Calculated properties

| crystal | space group | case | theory | remark | result |
|---|---|---|---|---|---|
| Zr₂W₃Cr intermetallic | R3̄m, rhombohedral | - | r2SCAN | - | electronic density of states near the Fermi level (within about 0.2 eV) 0.464 states/eV per atom |
| NbAg₃ intermetallic | Fm3̄m, cubic | - | r2SCAN | - | electronic density of states near the Fermi level (within about 0.2 eV) 0.423 states/eV per atom; average band velocity magnitude at EF 4.146 10⁵ m/s |
| BaAuRhP₂ (barium gold rhodium phosphide) | I4̄m2, tetragonal | - | optB88-vdW | - | electronic density of states near the Fermi level (within about 0.2 eV) 0.786 states/eV per atom |
| HfTiS₂Se₂ | P3̄m1, trigonal | -0.5% biaxial strain in the (0001) plane | MN15-L | - | electronic density of states near the Fermi level (within about 0.2 eV) 0.178 states/eV per atom |
| WRu4NiAl2 | R-3m | - | r2SCAN | - | electronic density of states near the Fermi level (within about 0.2 eV) 0.651 states/eV per atom |
| rock-salt GaTe | Fm-3m | -0.75% uniaxial strain along [001] | HSE06 | - | electronic density of states near the Fermi level (within about 0.2 eV) 0.391 states/eV per atom; average band velocity magnitude at EF 11.50 10⁵ m/s; E_strained − E_unstrained -0.231 meV per atom; uniaxial tensile stress (negative in compression) 0.204 GPa |
| Ni₇Sn intermetallic | P6̄m2, hexagonal | on the lattice of Ni7Ge | HSE06 | doubtful: a control may not isolate what it is meant to, or may not be quite as described | electronic density of states near the Fermi level (within about 0.2 eV) 0.267 states/eV per atom; spin polarisation near the Fermi level -15.34 %; largest single-site spin moment (m_max) 1.060 μ_B |
| Co₆PtNi intermetallic | C2/m, monoclinic | -2.4% uniaxial strain along [100] | PBEsol | - | electronic density of states near the Fermi level (within about 0.2 eV) 1.017 states/eV per atom; spin polarisation near the Fermi level -67.67 %; largest single-site spin moment (m_max) 1.730 μ_B; E_strained − E_unstrained 5.233 meV per atom; uniaxial tensile stress (negative in compression) -6.621 GPa |